rev-vdW-DF2//r²SCAN+rVV10 run on surface-fluorinated monoclinic ZrO2(-111) (F coverage: 18.0 atoms/nm²), reaction Zr* + 4 F* + Si(CH3)3(OCH3)(g) → Zr vacancy + ZrF3(OCH3)(g) + SiF(CH3)3(g) at a top Zr atom (originally bonded to already come out onto the surface, 6.4 Å from its site, and has 6 F), in a rebuilt form of the surface, 1.33 nm² cell (remark: r2SCAN+rVV10 missed its lab check on which materials etch; the surface has many rebuilt forms, and lower ones may exist; the surface is metastable, as it has a lower form) finished: overall reaction energy per removed atom = 1.85 eV
rev-vdW-DF2//r²SCAN+rVV10 run on bulk YF3 [Pnma], etch reaction YF3(s) + CH3OH(g) → YF2(OCH3)(g) + HF(g) (remark: only r2SCAN+rVV10 has a lab check's verdict) finished: overall reaction energy per removed atom = 4.66 eV
r²SCAN+rVV10 run on pristine bixbyite In2O3(111) surface, reaction In* + 3 HCl(g) + CH3CN(g) → In vacancy holding 3 H + InCl3(CH3CN)(g) at a top In atom (originally bonded to 5 O), 1.78 nm² cell (remark: not checked against measurements; the last uptake includes an O atom's return to its site) finished: overall reaction energy per removed atom = -2.28 eV
r²SCAN+rVV10 run on ScF3(100) (5-fold-coordinated site), reaction Sc* + 3 F* + 2 Al(CH3)3(g) → Sc vacancy + ScF(CH3)2(g) + 2 AlF(CH3)2(g) at a top Sc atom (originally bonded to 5 F), 1.62 nm² cell (remark: this method missed its lab check on which materials etch; the vacancy's form may be peculiar to r2SCAN+rVV10) finished: overall reaction energy per removed atom = 6.45 eV
RPBE//r²SCAN+rVV10 run on ZrF4(s) [C2/c], etch reaction ZrF4(s) + 3 C2H6(g) → ZrF(C2H5)3(g) + 3 HF(g) (remark: only r2SCAN+rVV10 has a lab check's verdict) finished: overall reaction energy per removed atom = 8.05 eV
HSE06-D3(BJ)//r²SCAN+rVV10 run on (0001) surface of LaF3, reaction La* + 3 F* + 2 SiCl4(g) → La vacancy + LaFCl2(g) + 2 SiFCl3(g) at a top La atom (originally bonded to 9 F), 1.33 nm² cell (remark: r2SCAN+rVV10 missed its lab check on which materials etch) finished: overall reaction energy per removed atom = 4.93 eV
HSE06-D3(BJ)//r²SCAN+rVV10 run on SrF2(111), reaction Sr* + 2 F* + 2 SiH4(g) → Sr vacancy + SrH2(g) + 2 SiH3F(g) at a top Sr atom (originally bonded to 7 F), 1.29 nm² cell (remark: r2SCAN+rVV10 missed its lab check on which materials etch) finished: overall reaction energy per removed atom = 8.97 eV
rev-vdW-DF2//r²SCAN+rVV10 run on bulk ZrF4 [C2/c], etch reaction ZrF4(s) + 2 CH4(g) → ZrF2(CH3)2(g) + 2 HF(g) (remark: only r2SCAN+rVV10 has a lab check's verdict) finished: overall reaction energy per removed atom = 6.66 eV
RPBE//r²SCAN+rVV10 run on (10-14) surface of NiCl2, reaction Ni* + 2 Cl* + 2 CH3SH(g) → Ni vacancy + Ni(SCH3)2(g) + 2 HCl(g) at a top Ni atom (originally bonded to 5 Cl), 1.44 nm² cell (remark: r2SCAN+rVV10 missed its lab check on which materials etch; another spin state is close in energy; its electronic state is in doubt) finished: overall reaction energy per removed atom = 2.06 eV
ωB97M-V//r²SCAN+rVV10 run on LiF(s) [Fm-3m], etch reaction LiF(s) + 2 CO(g) → LiF(CO)2(g) (remark: only r2SCAN+rVV10 has a lab check's verdict) finished: overall reaction energy per removed atom = 2.39 eV
rev-vdW-DF2//r²SCAN+rVV10 run on bare NiO(100), reaction Ni* + 2 CH3COOH(g) → Ni vacancy holding 2 H + Ni(CH3COO)2(g) at a top Ni atom (originally bonded to 5 O), 1.38 nm² cell (remark: r2SCAN+rVV10 missed its lab check on which materials etch; a structure isn't fully relaxed; another spin state is close in energy) finished: overall reaction energy per removed atom = 0.12 eV
HSE06-D3(BJ)//r²SCAN+rVV10 run on ZnO(s) [P63mc], etch reaction ZnO(s) + 2 Hdmae(g) → Zn(dmae)2(g) + H2O(g) (dmae = 2-dimethylaminoethoxide) (remark: only r2SCAN+rVV10 has a lab check's verdict) finished: overall reaction energy per removed atom = 1.11 eV
ωB97M-V//r²SCAN+rVV10 run on CoCl2(s) [R-3m], etch reaction CoCl2(s) + CH3OH(g) → CoCl(OCH3)(g) + HCl(g) (remark: only r2SCAN+rVV10 has a lab check's verdict) finished: overall reaction energy per removed atom = 3.13 eV
rev-vdW-DF2//r²SCAN+rVV10 run on a-HfF4, reaction Hf* + 4 F* + 2 HCOOH(g) → Hf vacancy + HfF2(HCOO)2(g) + 2 HF(g) at a top Hf atom (originally bonded to 6 F), 1.39 nm² cell (remark: r2SCAN+rVV10 missed its lab check on which materials etch; one site of one small amorphous model) finished: overall reaction energy per removed atom = 2.67 eV
r²SCAN+rVV10 run on a-AlOF, reaction Al* + 3 F* + CO(g) → Al vacancy + AlF3(CO)(g) at a top Al atom (originally bonded to 4 F and 2 O), in a rebuilt form of the surface, 1.39 nm² cell (remark: not checked against measurements; one site of one small amorphous model) finished: overall reaction energy per removed atom = 4.84 eV
HSE06-D3(BJ)//r²SCAN+rVV10 run on Cl-terminated m-HfO2(-111) (9.2 Cl nm⁻²), reaction Hf* + 4 Cl* + 4 H2(g) → Hf vacancy + HfH4(g) + 4 HCl(g) at a top Hf atom (originally bonded to 4 O and 3 Cl), 1.31 nm² cell (remark: r2SCAN+rVV10 missed its lab check on which materials etch; includes the strain of a crowded layer; may include a rearrangement of the surface) finished: overall reaction energy per removed atom = 10.19 eV